Simulation summary

According to r2SCAN+D3(BJ)-ATM, Zr<sub>2</sub>V<sub>2</sub>CuAg<sub>3</sub>Ga<sub>8</sub> [No. 42] (remark: doubtful: it includes the strain energy of another functional's geometry) has a mixing energy relative to ZrVCu<sub>2</sub>Ga<sub>4</sub> and ZrVAg<sub>2</sub>Ga<sub>4</sub> in the P4mm structure of 16.15 meV atom⁻¹.
According to DFT-r2SCAN, a neutral C vacancy in TaMo<sub>3</sub>CN<sub>3</sub> [No. 156] (32-atom host supercell) has a density of states N(E) averaged over approximately E<sub>F</sub> ± 0.4 eV of 0.406 states/eV per atom.
At the DFT-HSE06 level, Ca<sub>2</sub>AlBiO<sub>6</sub> [No. 14] shows a calculated direct band gap of 3.508 eV.
At the DFT-PBEsol level, F on the O site (site 3 of 4) in CaZrTi<sub>2</sub>O<sub>7</sub> [No. 5] (sublattice concentration 1/21) shows a total spin moment m<sub>s</sub> of the cell of 1 μ_B and a highest spin moment of any atom of 0.360 μ_B.